Crystal & Space group & System & Functional & Remark & Result \\
\hline
InGaZnO$_{4}$ & P2/m, No. 10 & oxygen-oxygen pair (O$_{i}$–O$_{i}$), ordered cation arrangement, net magnetization 1 μB (q = -1), 0 μB (q = -2) & HISS & one charge is never the lowest (negative U); the pair isn't bound at some charges; this method missed its lab check & (-/2-) defect level above the top of the valence band 2.53 eV; (-/2-) defect level below the bottom of the conduction band 1.51 eV \\
β-Si3N4 & P63/m & Al on Si's site next to interstitial H, net spin 0 μB at charge 0 and 1 μB at charge -1, in a metastable form at charge -1 & HSE06 & one charge is never the lowest (negative U) & acceptor ionization energy (0/-) 5.71 eV; (0/-) defect level below the bottom of the conduction band 0.06 eV \\
tetragonal BaTiO3 & P4mm & Pd on Ba's site & G0W0@r2SCAN + r2SCAN relaxation energies & the perfect host is probably unstable at 0 K; less sure for a partly filled d or f shell; the host's gap is unsure; not converged with the cell's size; not checked against measurements & (2+/+) defect level above the top of the valence band 0.52 eV; (+/0) defect level above the top of the valence band 0.77 eV \\
diamond cubic Si & Fd$\bar{3}$m, No. 227 & gold-gallium pair (Au$_{Si}$–Ga$_{Si}$), most stable configuration of each charge state & r2SCAN & the spin is unsure & acceptor ionization energy (0/-) 0.51 eV; rate of change with pressure of E$_{T}$ − E$_{V}$ for the (0/-1) level -3 meV/GPa; d[E$_{C}$ − ε(0/-1)]/dP -15 meV/GPa \\
OH on S's site in free-standing monolayer SnS (puckered) & - & - & dielectric-dependent range-separated hybrid r2SCAN & such values missed their lab check & (+/-) defect level above the top of the valence band 1.90 eV; (+/-) defect level below the bottom of the conduction band 1.18 eV; position of the +1/-1 defect transition level relative to E$_{vac}$ -3.77 eV \\
Nb interstitial inside the layer of free-standing monolayer 2H-WS$_{2}$ & - & - & r2SCAN+rVV10 + spin-orbit coupling & the same atoms are lower as another defect; such values missed their lab check & (+/0) defect level above the top of the valence band 0.03 eV; donor ionization energy (+/0) 1.68 eV; position of the +1/0 defect transition level relative to E$_{vac}$ -5.69 eV; acceptor ionization energy (0/-) 1.01 eV; (0/-) defect level below the bottom of the conduction band 0.70 eV; position of the 0/-1 defect transition level relative to E$_{vac}$ -4.71 eV \\
ordered Ga$_{0.5}$Al$_{0.5}$Sb & P$\bar{4}$m2, No. 115 & silicon at an interstitial site (Si$_{i}$), ordered phase of the alloy & HSE06 & a lower state may be missing; spin-orbit coupling matters here, and is left out; a charge may not be stable; this method missed its lab check & acceptor ionization energy (0/-) 1.04 eV; (0/-) defect level below the bottom of the conduction band 0.06 eV \\
monoclinic HfO$_{2}$ & - & lanthanum-niobium pair (La$_{Hf}$–Nb$_{Hf}$), most stable configuration of each charge state & HSE06 & its two charges lie on unlike sites or axes; not checked against measurements & acceptor ionization energy (0/-) 4.00 eV; rate of change with pressure of E$_{T}$ − E$_{V}$ for the (0/-1) level 9 meV/GPa; d[E$_{C}$ − ε(0/-1)]/dP -9 meV/GPa \\
alpha-quartz SiO$_{2}$ & - & germanium-hydrogen pair (Ge$_{Si}$–H$_{i}$), net spin moment: 1 μB for charge 0, 0 μB for charge -1 & DD-r2SCAN & it has rearranged away from the named sites; one charge is never the lowest (negative U) & acceptor ionization energy (0/-) 6.39 eV; (0/-) defect level below the bottom of the conduction band 4.19 eV \\
ordered Hf$_{0.5}$Zr$_{0.5}$O$_{2}$ & P$\bar{1}$, No. 2 & substitutional calcium impurity at the zirconium site (Ca$_{Zr}$), ordered phase of the alloy & HSE06 & the host's gap may be too narrow & (+/0) defect level above the top of the valence band 0.87 eV; donor ionization energy (+/0) 4.58 eV; (0/2-) defect level above the top of the valence band 1.26 eV; (0/2-) defect level below the bottom of the conduction band 4.19 eV \\
zinc-blende InSb & F$\bar{4}$3m, No. 216 & substitutional bromine impurity at the antimony site (Br$_{Sb}$) & DD-RSH-CAM + a hydrogenic model with r2SCAN's band mass & an unsure finite-size correction; spin-orbit coupling matters here, and is left out; this method missed its lab check & (2+/+) defect level above the top of the valence band 0.44 eV; (2+/+) defect level below the bottom of the conduction band 0.00 eV; (+/0) defect level above the top of the valence band 0.44 eV; donor ionization energy (+/0) 0.00 eV \\
4H-SiC & P6$_{3}$mc, No. 186 & germanium-vacancy pair (Ge$_{Si}$–V$_{C}$), hk pair with h on the Si sublattice and k on the C sublattice, net magnetic moment 1 μB when the charge is +1 and 0 μB when it is 0 & DD-r2SCAN & - & (+/0) defect level above the top of the valence band 1.94 eV; donor ionization energy (+/0) 1.56 eV \\